First-principles data

## adsorbed SiCl2I on the Si-terminated (011) facet of PtSi (axes chosen so that b < a < c)
rev-vdW-DF2 results
remark: this method missed its lab check
formation energy w.r.t. HCl(g) + SiH4(g) + HI(g) + H2(g): -3.48 eV

## O vacancy near the interface of Al2O3 on cation-terminated In0.5Ga0.5As(001), 5.8 Å into the amorphous Al2O3 from interface 2, the lower cation-terminated (001) face of In0.5Ga0.5As against Al2O3, at a site bonded to 3 Al, Fermi level at the VBM of In0.5Ga0.5As, against O2 molecules
HSE06 results
remark: one site in one model; a nearby site is lower; a lower state of another sort isn't counted; not converged with the cell's size; a lower structure may be missing; not checked against measurements
formation energy (q = +2): 5.18 eV

## CH2CHCC on the mixed aluminum/cobalt-terminated CoAl (110) surface
optB88-vdW//rev-vdW-DF2 results
remark: the same calculation in rev-vdW-DF2 missed its lab check
formation energy w.r.t. CH4(g) + H2(g): 4.62 eV

## oxygen vacancy (V_O) in the vicinity of the HfO2/Si(001) interface, 2.7 Å into the amorphous HfO2 from interface 1, the upper (001) face of Si against HfO2, at a site bonded to 3 Hf, Fermi level at the VBM of Si, against O2 molecules
r²SCAN results
remark: one site in one model; not checked against measurements
formation energy (q = +1): 5.54 eV
formation energy (q = 0): 6.60 eV

## substitutional N at the O site in amorphous InGaZnO4 quenched at 270 K/ps, at an O site originally bonded to Ga at 1.83 Å, Zn at 2.02 Å, In at 2.14 Å, In at 2.21 Å, Fermi level at the conduction band minimum, against ½N2 and ½O2
DD-PBE0 results
remark: a learned potential made the glass; not checked against measurements, and a related check on crystals missed; one site in one model
defect formation energy, q = +1: 6.76 eV
defect formation energy, q = -1: 3.44 eV

## CH2C(CH)N adsorbed on Al-terminated θ-CuAl2(001)
RPBE//rev-vdW-DF2 results
remark: the same calculation in rev-vdW-DF2 missed its lab check; the surface itself rearranges
formation energy referenced to gas-phase CH4, NH3 and H2: 4.02 eV

## atomic Al adsorbed on Al/Ir-terminated IrAl(110)
RPBE//rev-vdW-DF2 results
remark: the same calculation in rev-vdW-DF2 missed its lab check
formation energy with respect to Al(s): -0.67 eV

## Ti(CH3CH(CH3)O)(CH3C(CH3)O) adsorbed on Si-terminated C54-TiSi2(111)
rev-vdW-DF2 results
remark: this method missed its lab check
formation energy w.r.t. Ti(s) + CH4(g) + H2O(g) + H2(g): 1.38 eV

## SiCl3 adsorbed on the Mo (321) facet
rev-vdW-DF2 results
remark: this method missed its lab check; some starts fell apart, so it may be short-lived
formation energy referenced to gas-phase HCl, SiH4 and H2: -3.77 eV

## CCHCHCHC on the Sc/Si-terminated ScSi(010) surface (c < a < b setting)
r2SCAN+rVV10//rev-vdW-DF2 results
remark: the same calculation in rev-vdW-DF2 missed its lab check
formation energy w.r.t. CH4(g) + H2(g): 6.59 eV

## peroxide-type STH defect (q = +2) in a-InGaZnO (In/Ga/Zn = 1/1/2), on atoms within a few Å of an O site at the top of the valence band, originally bonded to Ga at 1.82 Å, Zn at 1.90 Å, Zn at 2.03 Å, Zn at 2.22 Å, Fermi level at the conduction band minimum, against the perfect film
DD-PBE0 results
remark: a learned potential made the glass; not checked against measurements, and a related check on crystals missed; one site in one model
defect formation energy, q = +2: 4.47 eV

## Mo(CO)4 adsorbed on Mo/N-terminated β-Mo2N(001)
r2SCAN+rVV10//rev-vdW-DF2 results
remark: the same calculation in rev-vdW-DF2 missed its lab check; a bond is so stretched that an adsorbate may be little more than its pieces; a ligand is bound by another atom than usual
formation energy w.r.t. Mo(s) + CH4(g) + H2O(g) + H2(g): 5.50 eV